Calculated properties

[r²SCAN] tetragonal ZrTi2Ru3 [#123], (110) surface plane, 6.6 Å film: average nearest-neighbor distance = 2.622 Å, film thickness measured between the outermost atomic centers = 4.794 Å, minimum interatomic distance = 2.560 Å
[r²SCAN] TiNb3 [Fm-3m], (110) surface, 4.6 Å film: average nearest-neighbor distance = 2.660 Å, film thickness measured between the outermost atomic centers = 2.191 Å, minimum interatomic distance = 2.649 Å
[r²SCAN] orthorhombic CoNiAs [#62], (010) surface plane, 5.2 Å film: average nearest-neighbor distance = 2.279 Å, film thickness measured between the outermost atomic centers = 3.812 Å, minimum interatomic distance = 2.228 Å
[r²SCAN] cubic ScRuNiZn [#216], (110) surface plane, 8.6 Å film: average nearest-neighbor distance = 2.556 Å, film thickness measured between the outermost atomic centers = 6.872 Å, minimum interatomic distance = 2.523 Å